Calculated properties

* Ag₃Mg₅ (space group Cmmm, #65): HSE06 hybrid DFT (remark: doubtful: it includes the strain energy of another functional's geometry) energy of formation -0.17 eV/atom
* SnMn₃ (space group Pm-3n, #223), constrained to the V₃Sn lattice: r2SCAN meta-GGA largest spin moment on one atom 3.612 μB, Poisson's ratio (Hill average) 0.274, longitudinal speed of sound in a polycrystal 5.401 km/s, transverse speed of sound in a polycrystal 3.013 km/s, elastic Debye temperature 404.7 K; vs expt.: unstrained SnMn3 (phase not stated): ordered moment = 3 μB (for Mn, approximate, non-collinear 120 degree order)
* beta-Ga₂O₃: GFN1-xTB (tight binding) energy relative to the R-3c structure -115.8 meV/atom
* Ti4RuAl5 (space group P4/mmm): r2SCAN meta-GGA density of states within about 0.2 eV of the Fermi level 0.757 states/eV per atom
* LiRb₂NF₆ (space group Fm-3m, #225): DFT (PBEsol) (remark: doubtful) hole mass (harmonic mean over directions) 3.853 m_e
* CrMgF₆ (space group R-3, #148): RPA@PBEsol (remark: doubtful: it includes the strain energy of another functional's geometry) energy of formation -2.92 eV/atom
* GaB₂NSb₂ (space group P3m1, #156): r2SCAN meta-GGA lattice constant a 3.573 Å, lattice constant c 8.809 Å, density 5.950 g/cm³, mean distance to the nearest neighbour 1.989 Å
* HgPb₃Te₄ (space group C2/c, #15), P1 ordering, 42% unlike pairs: r2SCAN meta-GGA energy of formation -0.38 eV/atom
* AlScHf (space group P6₃/mmc, #194): MACE-MPA-0 (machine-learned potential) bulk modulus 85 GPa
* In₄P₂AsSb (space group Pmm2, #25): DFT (PBEsol) volume 28.2 Å³/atom
* AlHg₂CuTe₄ (space group Pmn2₁, #31), -3% axial strain along [100] at fixed cross-section: evGW@r2SCAN theoretical band gap 0.65 eV
* MgGeO₃ (space group P2₁/m, #11), +3% axial strain along [010] at fixed cross-section: HSE06+D3 (remark: doubtful) hole mass (harmonic mean over directions) 2.860 m_e
* Nb6FeSb2 (space group P-62m): HSE06 hybrid DFT density of states within about 0.2 eV of the Fermi level 0.508 states/eV per atom
* Ba2PdNiSb2 (space group P-6m2), +1.2% biaxial strain in the (0001) plane: r2SCAN meta-GGA density of states within about 0.2 eV of the Fermi level 0.698 states/eV per atom, spin polarisation near the Fermi level -39.69 %, largest spin moment on one atom 0.418 μB, energy relative to the unstrained cell 3.406 meV/atom, mean in-plane stress, positive in tension 1.535 GPa
* GaMnV (space group I4mm, #107): DFT (PBEsol) elastic constant C13 143.9 GPa, elastic constant C33 285.5 GPa, elastic constant C44 93.69 GPa, Poisson's ratio (Hill average) 0.297, longitudinal speed of sound in a polycrystal 6.421 km/s, transverse speed of sound in a polycrystal 3.448 km/s
* WSe₂ (space group P-6m2, #187), (0001)-plane biaxial strain: -1.5%: r2SCAN+D3(BJ) mean electron mass 0.48 m_e